DFT results

SiO$_2$ (amorphous, 4.1 surface OH per nm²), F atom (bonded to Ti; accepting an H bond from O; one of 4 alike) of intact adsorbed TiF4, coverage 0.69 per nm² by r2SCAN ΔSCF on r2SCAN+rVV10 geometries (remark: not checked against measurements; one small patch, and a learned potential made the glass; the surface is metastable, as it has a lower form) -> F 1s binding energy shift relative to F bonded to Ti in gas-phase TiF$_4$ -2.31 eV, initial-state part of BE(F 1s) − BE(1s of Ti-bonded F in TiF$_4$ gas) -1.41 eV, final-state contribution to the F 1s core-level shift relative to F bonded to Ti in gas-phase TiF$_4$ -0.90 eV
low-density amorphous InGaZnO$_4$ (5.53 g/cm³), Zn atom (bonded to 4 O at 1.85 to 2.12 Å), defect-free, quenched sample 4 by HSE06 on r2SCAN geometries (remark: such values missed their lab check; a learned potential made the glass) -> ⁶⁷Zn quadrupolar coupling constant C_Q 29.9 MHz
monoclinic hafnium dioxide (#14), complex of the hydrogen interstitial and a nitrogen substitutional on oxygen, charge -1, spin 1/2, on the O site with 3 Hf at a mean 2.08 Å, about C1 symmetry by r2SCAN on HSE06 geometries (remark: this charge is never the stable one) -> N↑ − N↓ summed over all H atoms 0.01 electrons, N↑ − N↓ summed over all Hf atoms 0.65 electrons, N↑ − N↓ summed over all N atoms 0.01 electrons, N↑ − N↓ summed over all O atoms 0.34 electrons
β-Si$_3$N$_4$(0001) surface with 6.0 NH$_2$/nm² and 6.0 NH/nm², reaction N-H* + AlMe2(OiPr) → N-AlMe2* + iPrOH (first ligand exchange), 1.50 nm² cell by r2SCAN+rVV10 -> slab HOMO energy vs. vacuum before reaction -4.24 eV, position of the initial slab's lowest empty electronic state relative to E$_{vac}$ -0.54 eV, outward dipole change Δμ per cell (TS − initial surface) -0.21 e Å
diamond cubic elemental silicon, osmium interstitial, charge 0, spin 1, about Td symmetry, nucleus: Si with 4 Si at 2.32 to 2.35 Å, 4.78 Å from the atom with the most spin, mean of 4 alike by HSE06 -> Voronoi spin population of the atom 0.003 electrons, N$_s$↑ − N$_s$↓ in the atom's PAW sphere -0.001 electrons, l = 1 component of the spin population in the atom's PAW sphere -0.005 electrons, d-projected spin magnetization within the atom's PAW sphere 0.003 electrons
scission of surface-bound Ru(C$_2$H$_5$)(CO) into surface-bound Ru(CO) and C$_2$H$_5$ on Ru(0001) by harmonic transition-state theory on RPBE//rev-vdW-DF2 -> log10 of the forward rate coefficient in s⁻¹ at 200 °C 5.8, log10 of the forward rate coefficient in s⁻¹ at 300 °C 7.1, log10 of the forward rate coefficient in s⁻¹ at 400 °C 8.0, log10 of the reverse reaction rate per site in s⁻¹ at unit coverages and 300 °C 10.0
4-atom In cluster on a free-standing MoS$_2$ monolayer with 1/16 of the top-layer S atoms removed, unreacted with the surface by r2SCAN+rVV10 (remark: this method missed its lab check; the flat form isn't level) -> energy of the heaped or upright form less the flat-lying form 0.40 eV
reaction Si(SiH$_3$)(OH)$_2$-SiH$_3$ + OH⁻ (Si-Si cleavage, aqueous, Si cluster model), 3 further explicit waters, etchant at 1 mol/L, associative path by LC-ωPBE-D3(BJ)/SMD//B3LYP-D4 (remark: this method missed its lab check) -> activation free energy at 25 °C (largest rise from the reactants or any earlier minimum) 45.9 kJ/mol, log10 of the per-bond transition state theory rate in s⁻¹ at 25 °C in 1 M etchant 4.8
nitrogen substituting for oxygen in amorphous gallium zinc oxide with Ga:Zn = 1:1, at an O site originally bonded to Ga at 1.83 Å, Zn at 1.97 Å, Zn at 2.07 Å, Zn at 2.31 Å by HISS (remark: a learned potential made the glass; not checked against measurements, and a related check on crystals missed; a single hole may be bound too weakly; one site in one model) -> effective Hubbard correlation energy U of the defect 0.57 eV
Re at the Σ7 (321)/[-111] symmetric tilt GB in bcc Mo, most stable site, one solute atom per 0.93 nm² by r²SCAN -> shortest Re-Mo distance from the solute 2.51 angstrom, atoms-in-molecules (AIM) charge of the Re solute atom -0.85 e, Voronoi volume of the Re solute 15.2 Å³
antipolar orthorhombic (Pbca) ZrO$_2$ doped with 6.25 cat.% Ti, clamped to the polar phase's (001) plane at +2% biaxial strain, in its own lowest orientation, one quasi-random Zr30Ti2O64 cell by r2SCAN+rVV10 -> effective coordination number around Ti 6.1, mean bond length at Ti sites 2.048 angstrom, effective coordination number around Zr 6.8, mean bond length at Zr sites 2.161 angstrom, effective coordination number around O 3.4, mean bond length at O sites 2.149 angstrom
clean Si(001)-(2×1) surface, reaction As (second layer) + Si (top layer) → As (top layer) + Si (second layer) (direct exchange between the top two layers; the two bonded atoms swap places directly, with no adatom or vacancy to help), 2.36 nm² cell by rev-vdW-DF2//r2SCAN+rVV10 (remark: not checked against measurements; a bare dimer is flat rather than buckled in some state) -> reaction barrier 1.07 eV, reverse barrier 1.91 eV